Q: What does HSE06 hybrid DFT give for O_i point defect near the interface of a-HfO2 on a-InGa3Zn2O8 (4.1 Å into the amorphous HfO2 from interface 2, bonded to 2 Hf + 1 O at charge 0, bonded to 5 Hf at charge -2) (remark: one site in one model; not converged with the cell's size; its depth differs with its charge; this method missed its lab check; includes rebonding)?
A: The configuration coordinate displacement ΔQ for the 0/-2 transition is 13.5 amu^½ Å.

Q: What does r2SCAN meta-GGA give for Ti-site Mg in amorphous Ti35Al15N50 (mean over sites) (remark: not checked against measurements; a learned potential made the glass; some hops end in hardly any well; sites were chosen for an easy hop of the host's atom)?
A: The Em (hop into adjacent Ti vacancy) is 0.40 eV.

Task: estimate the r2SCAN+rVV10 result for the polar Pca2₁ phase of ZrO2 with 6.25 cat.% Ge and 6.25 cat.% Ce (stress-free, one quasi-random Zr28Ge2Ce2O64 cell) (remark: linear only in small fields).
Answer: average clamped static dielectric constant 32.6, static k value along the long a-axis at fixed strain 22.2, strain-clamped static dielectric constant εbb 32.2 and κ along the polar axis c (static, fixed strain) 43.6

Task: estimate the r2SCAN with HSE06 band edges result for Cr at the Al position (CrAl) in Al3As4In in P-43m (an ordered alloy, in the growth that favours it most, with chemical potentials relative to the elements of -0.02 eV for Cr and -0.48 eV for Al) (remark: the defect may not keep this charge in a larger cell; not checked against measurements).
Answer: E_f(q = +2, EF = E_VBM) 1.59 eV

Task: estimate the PBEsol ΔSCF on HSE06 geometries result for an Al atom (bonded to 5 O at 1.79 to 1.98 Å; 3.4 Å from the defect's centre; 2.9 Å into the amorphous Al2O3 from the interface) at a Ge dangling bond (backed by three Ge) (charge +1; 0.3 Å into the Ge from the interface) in a stack of (001)Ge/Al2O3 structure (remark: atoms' shifts narrowly missed their lab check; one small model of the interface; includes a wider rearrangement of the stack; the frozen core made Al's shifts 12% off in test molecules).
Answer: ΔEB(Al 2p) referenced to the average line position inside the a-Al2O3 layer without the defect 0.45 eV, initial-state (IS) core-level shift ΔEIS of Al 2p, with the mean binding energy inside the defect-free amorphous Al2O3 taken as zero 0.72 eV and Al 2p CLS, screening part (ref. mean line inside defect-free a-Al2O3) -0.27 eV

Task: estimate the RPBE on r2SCAN geometries result for the recoil ejection of Cu from the surface of Cu(100), with half a layer of Cl in fourfold hollows (c(2×2)) (kick along the outward normal to the Cu atom, which has 8 Cu-Cu and 2 Cu-Cl bonds to the surface and lies 1.66 Å below the highest atom, 1.01 nm² cell at 0 K) (remark: the same calculation in r2SCAN missed its lab check on differences between elements' cohesive energies).
Answer: energy to remove a neutral Cu atom to infinity without relaxation 2.87 eV

Task: estimate the r2SCAN on HSE06 geometries result for La at the Zr position paired with a H interstitial defect (La_Zr–H_i) in zircon-type ZrSiO4 (charge +1, spin 1/2, about C1 symmetry, nucleus: La with 8 O at 2.29 to 2.58 Å, part of the defect, 2.58 Å from the atom with the most spin) (remark: this charge is never the stable one).
Answer: integrated spin magnetization in the atom's Voronoi volume 0.008 electrons

Task: estimate the RPBE on r2SCAN geometries result for the recoil ejection of HfF from the surface of rearranged form of amorphous HfO2 with F, then modified (O replaced by 2 F: 3.3 per nm²) (kick along the outward normal to the group HfF as a whole, which has 6 Hf-F bonds to the surface and whose Hf lies 1.82 Å below the highest atom, 1.19 nm² cell at 0 K) (remark: not checked against measurements; a learned potential made the glass).
Answer: frozen-geometry removal energy E_rem of neutral HfF 19.49 eV

Q: What does HSE06 hybrid DFT give for a substitutional Al atom paired with a substitutional N atom (AlGe–NGe) in diamond-cubic germanium (at the measured lattice, charge -1, spin 1/2, about Cs symmetry, nucleus: Ge with 4 Ge at 2.45 Å, 6.22 Å from the atom with the most spin) (remark: this charge is never the stable one; the isotropic part lacks core polarization)?
A: The smallest-magnitude principal value of the ⁷³Ge hyperfine tensor is -9.26 MHz, the ⁷³Ge principal hyperfine coupling constant of intermediate magnitude is -9.55 MHz and the ⁷³Ge principal hyperfine coupling constant (largest in magnitude) is -12.2 MHz.

Task: estimate the HSE06 on r2SCAN geometries result for an O atom (bonded to 2 In and 2 Ga; 3.44 Å from the defect) at interstitial H (charge -1; as a hydroxyl; nearest metals Ga at 2.4 Å, In at 2.7 Å, Ga at 2.8 Å, Ga at 3.1 Å and Ga at 3.2 Å) in amorphous ternary oxide containing indium and gallium in a mole ratio of 1 to 2 (remark: such values missed their lab check; a learned potential made the glass; metals trap two of the electrons, and in HSE06 such forms are almost never as stable as charge +1; includes a lasting rearrangement of the glass).
Answer: ¹⁷O NMR quadrupolar coupling parameter C_Q -1.96 MHz

Q: What does ωB97X-D3(BJ) give for the reactant complex of the gas-phase ligand exchange ScH2Cl + BH3 → ScH3 + BH2Cl (singlet)?
A: The molar entropy at 298 K and 1 bar referenced to the isolated reactants is -141.5 J/(mol K), the length of the additional Sc-B bond between the two reactants is 2.25 angstrom, the Mayer bond order for the additional inter-reactant Sc-B bond is 0.54, the length of the additional Sc-H bond between the two reactants is 2.06 angstrom, the Mayer bond order for the additional inter-reactant Sc-H bond is 0.29 and the length of the additional H-B bond between the two reactants is 1.25 angstrom.

Q: What does PBEsol on HSE06 geometries give for P at the Si position paired with a vacancy on the C sublattice (PSi–VC) in 3C-carborundum (3C polytype, charge 0, spin 1/2, about Cs symmetry, nucleus: Si with 4 C at 1.88 to 1.89 Å, 3.05 Å from the atom with the most spin, mean of 2 alike) (remark: another electronic state than HSE06's)?
A: The integrated spin magnetization in the atom's Voronoi volume is 0.007 electrons.